strontium iron arsenide in I4/mmm was studied in optB88-vdW (remark: the same as without the splitting, since it is a metal in optB88-vdW), where its top Γ-point phonon frequency ν_max with the long-range dipole-dipole (LO-TO) correction equals 282 1/cm.